Formula & Space group & Case & Method & Remark & Result \\
\hline
Ca2AuCu & P4/mmm & neutral Au vacancy, 32-atom cell & DFT (r2SCAN) & - & mean outward shift of the defect site's first shell of neighbours 0.014 Å; largest shift of a host atom 0.034 Å \\
Zn$_3$S$_2$Se & P6$_3$mc & neutral vacant selenium site, 48 atoms/cell & r2SCAN+rVV10 & - & theoretical widest gap near the Fermi level 1.649 eV; theoretical gap between filled and empty levels 1.649 eV \\
elemental silver (Ag) & - & (311)-oriented surface, d$_{slab}$ = 12.2 Å & HISS & - & density of states within about 0.2 eV of the Fermi level 0.209 states/eV per atom \\
Pb$_6$Te$_3$SeBr$_4$ & P1 & - & optPBE-vdW & - & mean electron effective mass 0.28 electron masses \\
(110)-oriented Pd$_4$Pt surface & I4/m & d$_{slab}$ = 4.3 Å & DFT (PBEsol) & - & surface energy 2.06 J/m² \\
Pt$_{12}$TaY$_3$ & P4/mmm & - & r2SCAN+SOC & - & density of states within about 0.4 eV of the Fermi level 0.465 states/eV per atom \\
brownmillerite dicalcium aluminate & - & indium on the calcium site, 1 of 8 replaced & DSH & - & theoretical widest gap near the Fermi level 2.945 eV; theoretical gap between filled and empty levels 2.395 eV; net spin moment of the cell 1 μB; largest spin moment on one atom 0.269 μB \\
ordered Sn$_{0.125}$Si$_{0.375}$Ge$_{0.5}$ & Fmm2 & neutral tin-on-germanium antisite defect (site 4 of 4), relative to the pure elements, supercell of 32 atoms & hybrid DFT (HSE06) & doubtful: it includes the strain energy of another functional's geometry & formation energy 0.55 eV \\
ordered InP$_{0.625}$Sb$_{0.375}$ & Cm & neutral antimony-on-phosphorus antisite defect (site 1 of 5), relative to the pure elements, supercell of 32 atoms & MS1 & doubtful: it includes the strain energy of another functional's geometry & formation energy 0.44 eV \\
TaHf$_2$Se$_3$Te$_3$ & P3m1 & - & DFT (LDA) & - & density of states within about 0.4 eV of the Fermi level 0.383 states/eV per atom \\
(101)-oriented Ni$_2$V$_3$ surface & I4/mmm & d$_{slab}$ = 9.9 Å & DFT (r2SCAN) & - & mean distance to the nearest neighbour 2.439 Å; distance between the film's outermost nuclei 9.309 Å; shortest distance between two atoms 2.330 Å \\
Ga2SeS & P2/m & sheet, 2 layers & DFT (LDA) & - & cleavage energy 0.16 J/m² \\